tetragonal CuSr2 (#140), (101) surface, thickness t = 12.9 Å; r²SCAN; density of states within about 0.2 eV of the Fermi energy: 0.743 states/eV per atom
Al4NiSc2Si2, slab model of the (001) surface, thickness ≈ 9 Å, indices referred to the ordered cell; optB88-vdW; density of states within about 0.2 eV of the Fermi energy: 0.632 states/eV per atom
tetragonal Ag2Pd (#139), (001) surface, thickness t = 5.9 Å; r²SCAN; density of states within about 0.2 eV of the Fermi energy: 0.327 states/eV per atom
rhombohedral Sn6SiGe7 (#160); DFT-LDA (remark: doubtful: it includes the strain energy of another functional's geometry); formation enthalpy: 0.10 eV/atom
monoclinic Ge2VF8 (#12); r²SCAN+D3(BJ)-ATM; largest atomic spin magnetic moment: 0.835 μ_B
Hf2Nb3TiC6 (C2/m); HSE (remark: doubtful: it includes the strain energy of another functional's geometry); formation enthalpy: -0.88 eV/atom
IrGaGe2 (Cmcm), (001) surface, 11.7 Å film; GGA-PBEsol; surface energy γ: 0.97 J m⁻²
monoclinic Sn5Ca3GeP6 (#8); rev-vdW-DF2; formation enthalpy: -0.56 eV/atom
Sn2S3Te, V(Te)^{0} center in a sheet, 36-atom cell, chemical potentials of the pure elements; DFT-LDA (remark: doubtful: it includes the strain energy of another functional's geometry); E_form: 1.05 eV
tetragonal CuPdAgTa (#129); MACE-MPA-0 (machine-learned potential); volume: 15.7 Å³/atom
orthorhombic KHS (#26); PET-OMAD-S (machine-learned potential); volume: 30.4 Å³/atom
triclinic Nb2Ag5ZnS8 (#1), small pair separation; GGA-PBEsol (remark: doubtful: the moment doesn't fit the electron count, so bands are partly filled on this k-mesh); M_tot per cell: 1.5 μ_B; largest atomic spin magnetic moment: 0.364 μ_B